Compound  System  Method  Remark  Result
a Ga dangling bond (backed by two As and one O) near the interface of Al2O3 on cation-terminated In0.5Ga0.5As(001)  0.5 Å into the In0.5Ga0.5As from interface 2, the lower cation-terminated (001) face of In0.5Ga0.5As against Al2O3, total charge 0, reaction: Ga-H + H′2 → Ga-H′ + HH′  HSE06  one path at one site in one model; not checked against measurements  E(TS) w.r.t. isolated passivated site (q = 0) + gas-phase H$_2$ 1.02 eV; E$_{FS}$ relative to isolated neutral passivated site + H$_2$(g) 0.25 eV
dangling bond on an N atom bonded to two Si, near Si$_3$N$_4$/polar-GaN interfaces  2.4 Å into the amorphous Si3N4 from interface 2, the N face, (000-1), of GaN against Si3N4, total charge 0, reaction: N-H + H′2 → N-H′ + HH′  HSE06  one path at one site in one model; an end point may not be fully relaxed; more than one step, with one saddle converged; not checked against measurements  E(TS) w.r.t. isolated passivated site (q = 0) + gas-phase H$_2$ 1.53 eV
a Si dangling bond (backed by two Si and one O) near the interface of HfO2/SiO2 on Si(001)  0.5 Å into the Si from interface 4, the lower (001) face of Si against SiO2, total charge 0, reaction: Si-H + H′2 → Si-H′ + HH′  HSE06  one path at one site in one model; this method missed its lab check  E(TS) w.r.t. isolated passivated site (q = 0) + gas-phase H$_2$ 2.18 eV; E$_{FS}$ relative to isolated neutral passivated site + H$_2$(g) -0.11 eV
a Si dangling bond (backed by two C and one N) near the interface of nitrided SiO2 on 4H-SiC(11-20)  0.6 Å into the 4H-SiC from interface 1, total charge 0, reaction: Si-H + H′2 → Si-H′ + HH′  HSE06  one path at one site in one model; an end point may not be fully relaxed; this method missed its lab check  E(TS) w.r.t. isolated passivated site (q = 0) + gas-phase H$_2$ 2.66 eV; E$_{FS}$ relative to isolated neutral passivated site + H$_2$(g) 0.86 eV